Computed values

Compound & System & Method & Remark & Soft-mode share of the ionic permittivity along c \\
\hline
anatase TiO$_2$ with 3 Sc_Ti + 1 Sc_i per 12 f.u. & most stable configuration found, fully relaxed cell, P1 symmetry, ideal anatase axes with a ≤ b & LDA & the same calculation in r2SCAN+rVV10 missed its lab check; the cell is polar, so this may be a frozen ferroelectric's response & 0.17 \\
rutile TiO$_2$ with 2 La_Ti and 1 V_O per 8-f.u. cell & minimum-energy configuration among those examined, no residual stress, sp. gr. P1, rutile parent-cell axes (a ≤ b) & r²SCAN+rVV10 & this method missed its lab check; the rutile cell is probably only metastable; the rutile cell is partly reconstructed; undoped rutile TiO2 comes out much too soft & 0.13 \\